First-principles data

Si: the Si(001) surface with 2 P, 1 Si and 1 H added, structure 83387a by PBEsol → relative energy (starting structure = 0) -2.81 eV